Calculated properties

Crystal, Symmetry, System, Theory, Remark, Result
tetragonal Ga2B3N3P2, I-4m2, pressure: 9 GPa, TM, doubtful, mean density of states in a window of roughly ±0.2 eV centred on EF 0.220 states/eV per atom
hexagonal Mo2PtSe2Te4, P-6m2, "biaxially strained by +2% in the (0001) plane, cell otherwise fixed", rev-vdW-DF2, -, calculated band gap Eg 0.0 eV
orthorhombic CoIr2Mo, Cmcm, (001) in-plane biaxial strain of +0.75%, PET-OMAD-S (machine-learned potential), -, total energy per atom referenced to zero strain 2.811 meV per atom; ⟨σ∥⟩ (tension positive) 4.409 GPa
orthorhombic CuAl3W10Ti2, Fmm2, (001) in-plane biaxial strain of +3%, CHGNet 0.3.0 (machine-learned potential), -, atomic volume 16 Å³/atom
trigonal In2Ge2O5, P-3m1, -, HSE06+BSE, -, median optical transition energy 4.446 eV
tetragonal InPdCoHf, P42/mmc, -, r²SCAN, doubtful, magnetization M 0.4 μB/atom
trigonal Al2MnMo3C2, P3m1, -, PET-OMat-S (machine-learned potential), -, G_VRH 93.80 GPa; modulus of elasticity (Hill average) 238.5 GPa; second-order elastic constant C11 280.6 GPa; second-order elastic constant C12 83.70 GPa; second-order elastic constant C13 140.5 GPa; second-order elastic constant C33 282.2 GPa
rhombohedral NbBi2LiO6, R3, "R3 ordered phase, 40% dissimilar pairs", GGA-PBEsol, doubtful: a label or description may not fit the structure that was computed, atomic volume 14 Å³/atom
SnGe8C, R3m, -, MACE-MPA-0 (machine-learned potential), -, min. optical phonon freq. at Γ (imag. as negative) 38.58 1/cm
Mo2W2S7Te, P3m1, +1.6% uniaxial strain along [11-20], rev-vdW-DF2, doubtful: the gap is so narrow that the bands may be inverted, direction-averaged hole mass mh (harmonic mean) 1.122 mₑ
Pb2CdBr6, P-31m, "-1.5% uniaxial strain along [11-20], other dimensions held", r2SCAN+rVV10, -, ⟨dNN⟩ 2.851 Å; minimum first-shell coordination distance d_min of Br 2.797 Å; longest Br bond length in the first coordination shell 3.032 Å
AmOBr (americium oxybromide), -, "2D sheet, biaxially strained in plane by +2.25%", PBEsol+U, -, magnetization M 2.0 μB/atom
V2NbCu3, P4/mmm, on the lattice of V2NbIr3, r²SCAN, -, bulk modulus K 123 GPa
orthorhombic Ir2Ti4Si3Ge, Amm2, -, GGA-PBEsol, -, mean density of states in a window of roughly ±0.2 eV centred on EF 0.540 states/eV per atom
monoclinic Ga2LaAg3O6, C2/m, -1% uniaxial strain parallel to [100], GGA-PBEsol, doubtful, direction-averaged hole mass mh (harmonic mean) 1.686 mₑ
Fe3Pt4Si, I4/mmm, on the lattice of Fe3Co4Si, optB86b-vdW, -, mean density of states in a window of roughly ±0.2 eV centred on EF 1.026 states/eV per atom; spin polarisation of the electronic states near the Fermi level -52.13 %; largest local magnetic moment (spin contribution) 2.308 Bohr magnetons